Computed values

* amorphous SiO$_2$ with 4.1 OH per 100 Å² of surface, reaction O-H* + Ta(NtBu)(NMe2)3 → O-Ta(NtBu)(NMe2)2* + HNMe2 (Ta(NtBu)(NMe2)3 = (tert-butylimido)tris(dimethylamido)tantalum), 1.45 nm² cell, gas at 10 Pa: transition-state theory on rev-vdW-DF2//r2SCAN+rVV10 (remark: not checked against measurements; one patch of a glass that a learned potential made; the slab has a lower form) Arrhenius desorption energy E$_{des}$ of the gaseous product, T = 250 °C 0.54 eV, log10 of the rate coefficient for desorption of the gaseous product in s⁻¹ at 250 °C 13.0
* amorphous Si$_3$N$_4$ with surface densities of 4.3 NH$_2$ and 4.3 NH per nm², reaction Ru(tmm)(CO)3 → Ru(tmm)(CO)2* + CO (Ru(tmm)(CO)3 = tricarbonyl(trimethylenemethane)ruthenium) at a full inhibitor layer of hexafluoroacetylacetone (enol) (bound by Hhfac + NH2* → C5HO2F6* + NH3; 1.7 per nm²), less one molecule per cell,, 1.16 nm² cell, gas at 10 Pa: transition-state theory on HSE06-D3(BJ)//r2SCAN+rVV10 (remark: not checked against measurements; its edge-sharing tetrahedra may be unusually reactive; one patch of a glass that a learned potential made; the slab has a lower form; with estimated vibrations) Arrhenius desorption energy E$_{des}$ of the gaseous product, T = 250 °C 0.15 eV, log10 of the rate coefficient for desorption of the gaseous product in s⁻¹ at 250 °C 12.8